First-principles data

## amorphous oxide of Ga and Zn in the atomic ratio 1:2, 10 non-hydroxyl O atoms (those within 4 Å of the defect) at interstitial H (charge -1; as a hydroxyl; nearest metals Zn at 2.5 Å, Zn at 2.6 Å, Ga at 2.7 Å, Zn at 2.7 Å and Ga at 2.7 Å)
r2SCAN results
remark: not checked against measurements; a learned potential made the glass; metals trap two of the electrons, and in HSE06 such forms are almost never as stable as charge +1; includes a lasting rearrangement of the glass; without the cell's charged background, about 0.2 eV higher per unit of positive charge
mean initial-state O 1s binding-energy shift (relative to the same atoms without the defect): -0.11 eV

## amorphous In-Ga-Zn oxide (In:Ga:Zn = 1:4:1), 15 O atoms (those within 4 Å of the defect) at an O vacancy holding one H (charge -1; as H on metal; the missing O was bonded to 1 In, 1 Ga and 2 Zn; nearest metals Zn at 1.9 Å, Zn at 2.0 Å, Ga at 2.2 Å, In at 2.2 Å and Ga at 3.4 Å)
r2SCAN results
remark: not checked against measurements; a learned potential made the glass; metals trap two of the electrons, and in HSE06 such forms are almost never as stable as charge +1; includes a lasting rearrangement of the glass; without the cell's charged background, about 0.2 eV higher per unit of positive charge
mean initial-state O 1s binding-energy shift (relative to the same atoms without the defect): 0.04 eV

## a-In–Ga–Zn–O with cation ratio In:Ga:Zn = 2:3:1, 11 non-hydroxyl O atoms (those within 4 Å of the defect) at interstitial H (charge -1; as a hydroxyl; nearest metals In at 2.6 Å, Ga at 2.6 Å, In at 2.7 Å, Ga at 2.8 Å and In at 2.8 Å)
r2SCAN results
remark: not checked against measurements; a learned potential made the glass; metals trap two of the electrons, and in HSE06 such forms are almost never as stable as charge +1; includes a lasting rearrangement of the glass; without the cell's charged background, about 0.2 eV higher per unit of positive charge
mean initial-state O 1s binding-energy shift (relative to the same atoms without the defect): -0.34 eV

## amorphous oxide of In and Ga in the atomic ratio 2:1, 9 non-hydroxyl O atoms (those within 4 Å of the defect) at interstitial H (charge -1; as a hydroxyl; nearest metals In at 2.5 Å, Ga at 2.6 Å, In at 2.6 Å, In at 2.7 Å and In at 3.3 Å)
r2SCAN results
remark: not checked against measurements; a learned potential made the glass; metals trap two of the electrons, and in HSE06 such forms are almost never as stable as charge +1; without the cell's charged background, about 0.2 eV higher per unit of positive charge
mean initial-state O 1s binding-energy shift (relative to the same atoms without the defect): -0.18 eV